DFT results

With r2SCAN ΔSCF on r2SCAN+rVV10 geometries, we obtain for a W atom (in C6O6W; bonded to 6 C) of reacted W(CO)6 (turned into C6H2NO6W (with NH2 from the slab, on Hf)) on amino-functionalized (001) facet of monoclinic-phase HfO2, carrying 3.8 NH2 bridges and 3.8 OH bridges per nm² (adsorption density 0.95 nm⁻²) (remark: its lab check passed, but had no case like this; the surface is metastable, as it has a lower form; its calibration, in a metal, may not carry over; other products may be lower; less sure for a transition metal in a compound) a core-level W 4f7/2 binding energy (from the vacuum level of the adsorbate-free surface, calibrated to one measured line) of 35.87 eV.

With r2SCAN on r2SCAN+rVV10 geometries, we obtain for a surface Al atom (bonded to 6 O; 1.6 Å below the adsorbate-free surface's top heavy atom) beside reacted H2S (split into SH (on Al) and H (on O)) on α-Al2O3(1-102) after hydroxylation, with 4.1 OH/nm² in terminal and 4.1 OH/nm² in bridging positions (adsorption density 0.82 nm⁻²) (remark: other products may be lower) a Bader charge of Al (ground state) of 2.51 e and a Bader charge of Al (with the core hole, counting its charge) of 2.96 e.

Calculations on the band of the rock of CH3 bonded to C (mixed with the rock of CH2 bonded to C and Ru; the higher in wavenumber of 2 such; one mode per cell) at the reacting site after the step O-H* + Ru(EtCp)(dmpd) → O-Ru(dmpd)* + EtCpH (dmpd = 2,4-dimethylpentadienyl) on α-cristobalite SiO2(101) with 4.9 single silanols per nm² (1.6 nm² cell) with rev-vdW-DF2 (remark: such values missed their lab check in r2SCAN+rVV10; the product may have lower forms) yield a harmonic wavenumber of 1049 cm-1.

With r2SCAN+rVV10, we obtain for the band of the N-H stretch of hydrogen-bonded NH2 bonded to Si (the higher in wavenumber of 2 such; one mode per cell) at the reacting site before the step N-Hf(NH2)(NMe2)2* + NH3 → N-Hf(NH2)2(NMe2)* + HNMe2 (earlier: Hf(NMe2)4 binds at N-H and loses NMe2 as HNMe2, then NH3 replaces the grafted group's NMe2 with NH2, releasing HNMe2) on β-Si3N4(0001) covered with NH2 (6.0 nm⁻²) and NH (6.0 nm⁻²) (supercell cross-section 1.5 nm²) (remark: such values missed their lab check in r2SCAN+rVV10; rough for a hydrogen-bonded group) an anharmonic wavenumber (Morse estimate) of 3390 cm-1.